DFT results

## diamond(100)-(2×1) with H on both atoms of every dimer, one each, etch step (*C)2(*CH)CH → the surface without it + CH2(g) (CH2 leaving, with its neighbour's H), 1.01 nm² slab cell
r2SCAN+rVV10 results
remark: not checked against measurements
ΔE to separated products, best site found: 10.43 eV

## reactant complex (RC) of the protolysis WCl₃F₂(g) + HF(g) → WCl₂F₃(g) + HCl(g), doublet spin state
ωB97X-D3(BJ) results
entropy relative to the separated reactants at 298 K and 1 bar: -130.7 J/(mol K)
q_Hirshfeld (first reactant fragment): -0.15 e
net spin population on the first reactant fragment: 0.99

## Cl diffusion in bulk Rh
RPBE+D4 results
remark: the same calculation in r2SCAN missed its lab check
Cl_Rh–V_Rh pair migration barrier: 2.51 eV

## aqueous cleavage of the Si-H bond of Si-H at a corner of a ten-atom cage cut from silicon and capped with H, as on a (111) face (a cluster model of silicon) by HF2⁻ with NH4⁺, associative mechanism, not the lowest pathway located, 3 additional explicit waters, preformed etchant complex at 1 mol/L
r2SCAN-D4/SMD//B3LYP-D4 results
remark: this method missed its lab check
ΔG‡ at 25 °C (maximum rise in G from the reactants or any prior minimum): 113.0 kJ mol⁻¹